First-principles data

gaseous Cu(hfac)2 (name: bis(hexafluoroacetylacetonato)copper) was studied in ωB97M-V//ωB97X-D3(BJ), where its Cu(3d) character of the attached electron's orbital at the anion's equilibrium geometry equals 77 %, its O(2p) character of the attached electron's orbital at the anion's equilibrium geometry equals 16 % and its rms radius of the anion orbital holding the extra electron after geometry relaxation equals 1.4 Å.